Relaxed structures from a DFT study of the aqueous cleavage of the Si-Ge bond of Si(OH)2-Ge on an edge of a ten-atom cage cut from silicon and capped with H, as on a (100) face, with Si elsewhere (a cluster model of SiGe) by OH⁻; 3 further explicit waters

They can include metastable forms and fragments. Learned potentials proposed many of the starting structures.

The reactants' complex (1 Ge, 23 H, 6 O and 9 Si atoms, charge -1, singlet), relaxed in B3LYP-D4 in a continuum of water:
39
pbc="F F F"
O 1.238 2.423 -0.673
Si 0 1.319 -0.484
O -1.464 1.97 -0.59
Si 0.406 -0.323 -2.13
Si 2.607 -1.117 -1.948
Si 2.966 -2.083 0.161
Si 1.479 -3.884 0.403
Si -0.743 -3.136 0.266
Si -1.071 -2.122 -1.828
Si -1.102 -1.604 2.004
Ge 0.323 0.292 1.682
Si 2.573 -0.511 1.859
O -1.782 4.012 1.049
O -2.516 2.309 -3.018
O 0.922 4.367 1.243
O -3.726 0.669 -0.012
H 1.233 3.157 -0.007
H -1.718 3.222 0.428
H 0.206 0.229 -3.505
H 2.889 -2.139 -2.997
H 3.567 0.004 -2.158
H 4.368 -2.593 0.242
H 1.74 -4.892 -0.663
H 1.701 -4.554 1.716
H -1.663 -4.304 0.405
H -0.854 -3.149 -2.886
H -2.481 -1.656 -1.948
H -2.534 -1.188 2.027
H -0.828 -2.272 3.309
H 0.07 1.294 2.842
H 2.83 -1.149 3.182
H 3.537 0.618 1.721
H -2.189 3.666 1.857
H -2.637 1.411 -3.359
H -2.111 2.18 -2.112
H 1.229 4.028 2.098
H -0.067 4.296 1.279
H -2.855 1.119 -0.199
H -3.548 0.092 0.745

The products' complex (1 Ge, 23 H, 6 O and 9 Si atoms, charge -1, singlet), relaxed in B3LYP-D4 in a continuum of water:
39
pbc="F F F"
O -3.311 -0.909 1.061
Si -2.369 -2.166 1.313
O -2.884 -3.582 0.586
Si -0.18 -1.675 0.583
Si 0.02 -1.739 -1.753
Si 2.161 -1.107 -2.518
Si 3.574 -0.61 -0.711
Si 2.627 1.078 0.618
Si 0.486 0.431 1.369
Si 2.385 3.023 -0.666
Ge 0.937 2.54 -2.509
Si 1.913 0.81 -3.844
O -2.298 -2.675 2.892
O -3.095 0.853 -0.908
O -1.86 -0.553 4.597
O -3.176 1.035 2.82
H -0.917 -0.33 4.566
H -3.041 -3.539 -0.369
H 0.833 -2.651 1.091
H -0.989 -0.844 -2.383
H -0.269 -3.122 -2.233
H 2.762 -2.212 -3.323
H 3.784 -1.835 0.112
H 4.907 -0.175 -1.214
H 3.518 1.342 1.786
H 0.486 0.436 2.861
H -0.5 1.459 0.933
H 1.818 4.12 0.168
H 3.698 3.486 -1.197
H -0.422 2.05 -1.964
H 1.051 0.511 -5.021
H 3.23 1.286 -4.353
H -2.117 -1.962 3.553
H -3.13 0.166 -0.178
H -2.162 1.105 -0.968
H 0.672 3.807 -3.353
H -2.298 0.12 4.013
H -3.234 0.311 2.116
H -2.61 1.718 2.431

An intermediate (1 Ge, 23 H, 6 O and 9 Si atoms, charge -1, singlet), relaxed in B3LYP-D4 in a continuum of water:
39
pbc="F F F"
O -0.593 2.128 -1.25
Si 0.718 1.209 -0.657
O 1.53 1.67 0.769
Si 1.239 -0.873 -1.662
Si -0.573 -1.974 -2.676
Si -2.118 -2.815 -1.128
Si -0.995 -4.284 0.317
Si 0.711 -3.155 1.468
Si 2.234 -2.339 -0.118
Si -0.207 -1.331 2.616
Ge -1.046 0.215 0.978
Si -2.929 -0.983 0.082
O 0.342 3.27 2.662
O 1.688 4.832 -1.007
O 1.925 2.103 -1.602
O -0.804 4.472 0.392
H -0.349 2.684 -2.008
H 2.372 2.12 0.587
H 2.251 -0.71 -2.758
H -0.04 -3.091 -3.511
H -1.268 -1.04 -3.611
H -3.196 -3.558 -1.849
H -0.422 -5.423 -0.458
H -1.962 -4.866 1.292
H 1.408 -4.119 2.373
H 3.357 -1.643 0.577
H 2.837 -3.489 -0.854
H 0.875 -0.712 3.439
H -1.221 -1.842 3.589
H -1.754 1.299 1.87
H -3.721 -0.131 -0.856
H -3.898 -1.466 1.113
H -0.374 2.746 3.052
H 0.843 4.818 -0.509
H 0.782 2.644 2.036
H 1.823 3.89 -1.26
H 1.91 1.945 -2.556
H -0.463 4.145 1.255
H -0.91 3.654 -0.135

An intermediate (1 Ge, 23 H, 6 O and 9 Si atoms, charge -1, singlet), relaxed in B3LYP-D4 in a continuum of water:
39
pbc="F F F"
O 1.802 1.377 -1.077
Si 1.486 2.234 0.307
O 0.791 3.682 -0.044
Si 0.182 0.986 1.81
Si -2.154 1.186 1.555
Si -3.306 -0.542 0.453
Si -2.456 -2.607 1.166
Si -0.203 -2.733 0.526
Si 0.917 -1.243 1.948
Si 0.024 -2.305 -1.774
Ge -0.779 -0.134 -2.492
Si -3.095 -0.449 -1.882
O 2.93 2.623 0.974
O 3.766 -0.561 -1.02
O 4.626 0.554 1.336
O -1.281 3.252 -1.753
H 1.009 1.014 -1.563
H 4.377 0.038 0.529
H 0.462 1.599 3.147
H -2.467 2.496 0.914
H -2.707 1.262 2.94
H -4.733 -0.426 0.888
H -3.244 -3.708 0.539
H -2.584 -2.768 2.644
H 0.313 -4.098 0.859
H 2.389 -1.29 1.725
H 0.686 -1.712 3.347
H 1.488 -2.457 -2.062
H -0.604 -3.498 -2.431
H -0.92 -0.512 -4.03
H -3.803 -1.665 -2.401
H -3.937 0.701 -2.342
H 3.567 1.882 1.165
H 3.328 -1.425 -0.967
H 3.03 0.089 -1.105
H -2.123 3.202 -1.271
H 4.325 0.008 2.079
H -1.09 2.319 -2.004
H -0.006 3.631 -0.632
